PdBa2Ge(0 0 1) surface (P21/m) / r²SCAN / work function Φ: 1.69 eV
MgRa2H2S2 (I4/mmm) / HSE06 / atomic volume: 23.2 Å³/atom
CuMnSe2 (R3m) / r²SCAN / net magnetic moment μ: 1.01 μB/atom
DyTlTe2 (R-3m) / r2SCAN+rVV10 / density ρ: 7.62 g/cc / energy relative to the most stable decomposition products: -52 meV atom⁻¹ [measured: density 7.39 g/cm³ (α-NaFeO2 type, X-ray density)]
Zr3Si2AsSe3 (Pmmn) / r²SCAN / ΔH_f: -1.21 eV per atom
Ag2SeO4 (Fddd) / HSE06 / theoretical minimum vertical gap between the valence and conduction bands: 2.52 eV / theoretical fundamental gap including spin–orbit effects: 2.36 eV / density ρ: 5.56 g/cc / energy relative to the most stable decomposition products: -67 meV atom⁻¹
KNa3Ga4Te8 (P422) / r2SCAN+rVV10 / ΔH_f: -0.73 eV per atom
CsKNa2Li12Si4O16 (I4/m), (001) surface / r²SCAN / ionization energy: 4.91 eV